* Ba2AgAuSb2 (space group Pc): MS-PBEl (remark: doubtful: it includes the strain energy of another functional's geometry) ΔH_mix relative to BaAgSb (I41md) and BaAuSb (I41md) 1.826 meV atom⁻¹